DFT results

When gaseous OsOCl4 (name: tetrachlorooxoosmium) is calculated with r2SCAN-D4//ωB97X-D3(BJ) (remark: not checked against measurements), the ionisation energy (vertical) is 9.76 eV, the adiabatic ionization potential is 9.70 eV, the electron affinity at the fixed neutral geometry is 3.02 eV, the EA (adiabatic) is 3.63 eV and the anion VDE is 3.87 eV.
We ran ωB97M-V//ωB97X-D3(BJ) on gaseous As(NMe2)3 (name: tris(dimethylamino)arsine) (remark: not checked against measurements) and found that its ionisation energy (vertical) is 7.66 eV and its adiabatic ionization potential is 7.27 eV.
When gaseous WCl2(OH) (name: dichloro(hydroxo)tungsten) is calculated with CCSD(T)//ωB97X-D3(BJ) (remark: not checked against measurements), the ionisation energy (vertical) is 8.22 eV and the electron affinity at the fixed neutral geometry is 1.25 eV.
We ran ωB97M-V//ωB97X-D3(BJ) on gaseous TiCl (name: titanium monochloride) and found that its ionisation energy (vertical) is 6.96 eV.
We ran PBE0-D3(BJ)//ωB97X-D3(BJ) on gaseous ZnH(SMe) (name: hydrido(methanethiolato)zinc) (remark: not checked against measurements) and found that its ionisation energy (vertical) is 8.83 eV, its adiabatic ionization potential is 8.66 eV, its EA (adiabatic) is 0.19 eV and its anion VDE is 1.02 eV.
When gaseous ScMe (name: methylscandium) is calculated with PBE0-D3(BJ)//ωB97X-D3(BJ) (remark: not checked against measurements; not a one-electron transition, so may not be a spectrum's first strong band), the ionisation energy (vertical) is 6.08 eV.
We ran r2SCAN-D4//ωB97X-D3(BJ) on gaseous AlH3(thf) (name: trihydrido(tetrahydrofuran)aluminium) (remark: not checked against measurements) and found that its ionisation energy (vertical) is 9.35 eV and its adiabatic ionization potential is 8.19 eV.
When gaseous CuF (name: copper monofluoride) is calculated with PBE0-D3(BJ)//ωB97X-D3(BJ) (remark: the double hybrid and the other functionals disagree), the ionisation energy (vertical) is 10.37 eV.
We ran ωB97M-V//ωB97X-D3(BJ) on gaseous TiCp(OMe)2 (name: (cyclopentadienyl)dimethoxotitanium) (remark: not checked against measurements) and found that its ionisation energy (vertical) is 6.70 eV and its adiabatic ionization potential is 6.51 eV.
When gaseous HfCl2(NEtMe) (name: dichloro(ethylmethylamido)hafnium) is calculated with r2SCAN-D4//ωB97X-D3(BJ) (remark: not checked against measurements), the ionisation energy (vertical) is 7.01 eV, the adiabatic ionization energy (rearranged cation) is 6.42 eV, the electron affinity at the fixed neutral geometry is 0.60 eV, the EA (adiabatic) is 0.63 eV and the anion VDE is 0.83 eV.
We ran r2SCAN-D4//ωB97X-D3(BJ) on gaseous GeMe2I2 (name: diiododimethylgermane) (remark: not checked against measurements) and found that its ionisation energy (vertical) is 8.74 eV, its adiabatic ionization energy (rearranged cation) is 8.56 eV and its EA (adiabatic) is 1.41 eV.
When gaseous Rh(CO)(PMe3) (name: carbonyl(trimethylphosphine)rhodium) is calculated with PBE0-D3(BJ)//ωB97X-D3(BJ) (remark: not checked against measurements), the ionisation energy (vertical) is 6.65 eV, the adiabatic ionization potential is 6.04 eV, the electron affinity at the fixed neutral geometry is 0.65 eV, the EA (adiabatic) is 1.03 eV and the anion VDE is 1.52 eV.